orthorhombic In₂BN₃ (No. 36) | PET-MAD-S 1.6 (machine-learned potential) | polycrystalline shear modulus in the Voigt-Reuss-Hill approximation: 97.86 GPa | E_VRH: 253.0 GPa | maximum zone-centre vibrational frequency of the computational cell: 863.4 1/cm | ΔE_mix vs. P63mc InN and P63mc BN: 235.8 meV atom⁻¹ | Hill-averaged Poisson ratio: 0.292 | polycrystalline P-wave velocity: 6.950 km s⁻¹
TiO2(B) (C2/m), (001) surface, 19.0 Å film | Buckingham (force field) | E_surf: 1.04 J/m^2 [expt.: TiO2 (rutile, P42/mnm): mean surface energy 2.2 J/m² (anhydrous surface)]